DFT results

orthorhombic Ga2TaAsO8 (space group Cmmm), -3.6% equibiaxial strain in (010)
functional: r2SCAN
energy relative to the unstrained structure: 58.12 meV/atom
mean biaxial stress (tension positive): -27.25 GPa

orthorhombic TeO2 (space group Fdd2), strained +3% in shear between [100] and [010]
functional: PET-OMat-S+D3(BJ) (machine-learned potential)
remark: doubtful: it relaxed to a cell whose proportions differ from the given one's by over 8%
energy relative to the unstrained structure: 4.599 meV/atom
tangential stress: 3.180 GPa

tetragonal ordered Mg0.5Cd0.25Zn0.25O (space group P-4m2), +1% equibiaxial strain in (001)
functional: LDA
energy relative to the unstrained structure: 0.469 meV/atom
mean biaxial stress (tension positive): 0.592 GPa

tetragonal Li2LaAlO4 (space group I-42m), +0.8% equibiaxial strain in (110)
functional: LDA
energy relative to the unstrained structure: 0.710 meV/atom
mean biaxial stress (tension positive): 1.498 GPa

monoclinic Cu2GeS3, uniaxial strain ε = -0.8% along [001]
functional: PBEsol
energy relative to the unstrained structure: 0.339 meV/atom
uniaxial stress (tension positive): -0.757 GPa

wolframite-type ScTaO4 (space group P2/c), -0.75% equibiaxial strain in (010)
functional: r2SCAN
energy relative to the unstrained structure: 1.389 meV/atom
mean biaxial stress (tension positive): -2.556 GPa

rhombohedral Sb2Te3, uniaxial strain ε = +1.6% along [1-100]
functional: r²SCAN+rVV10
energy relative to the unstrained structure: 1.420 meV/atom
uniaxial stress (tension positive): 0.893 GPa

Ta2Co (space group I4/mcm), +1% biaxial strain in the (110) plane
functional: HSE06
energy relative to the unstrained structure: 2.002 meV/atom
mean biaxial stress (tension positive): 2.128 GPa

tetragonal Sr2IrH5 (space group I4mm), under uniaxial strain of +3.6% in the [001] direction, other dimensions fixed
functional: PBEsol
energy relative to the unstrained structure: 4.297 meV/atom
uniaxial stress (tension positive): 3.195 GPa

monoclinic Ag2BiAsO6 (space group C2), under uniaxial strain of +2.4% in the [100] direction, other dimensions fixed
functional: PET-OMat-S (machine-learned potential)
energy relative to the unstrained structure: 4.361 meV/atom
uniaxial stress (tension positive): 3.933 GPa

cubic CsK3AuCl3 (space group Pm-3m), -3% equibiaxial strain in (111)
functional: SCAN+rVV10
energy relative to the unstrained structure: 4.250 meV/atom
mean biaxial stress (tension positive): -0.620 GPa

cubic Ba2AlNbO6 (space group Fm-3m), uniaxial strain ε = +2% along [111]
functional: MACE-MPA-0 (machine-learned potential)
energy relative to the unstrained structure: 4.519 meV/atom
uniaxial stress (tension positive): 5.467 GPa

orthorhombic HgZn2SeTe2 (space group Imm2), uniaxial strain ε = +1% along [010]
functional: Stillinger-Weber (force field)
energy relative to the unstrained structure: 0.491 meV/atom
uniaxial stress (tension positive): 0.568 GPa

monoclinic ordered Sn0.5Ge0.5S0.25Se0.75 (space group Pm), +1% equibiaxial strain in (001)
functional: r²SCAN+rVV10
energy relative to the unstrained structure: 1.240 meV/atom
mean biaxial stress (tension positive): 0.793 GPa

cubic PdCu4Sb (space group F-43m), strained +2.25% in shear between [001] and [110]
functional: PET-OMAD-S (machine-learned potential)
energy relative to the unstrained structure: 0.786 meV/atom
tangential stress: 0.847 GPa

rhombohedral Ga7P3As2Sb2 (space group R3m), strained +2.4% in shear between [11-20] and [0001]
functional: PET-OMat-S (machine-learned potential)
energy relative to the unstrained structure: 1.425 meV/atom
tangential stress: 0.780 GPa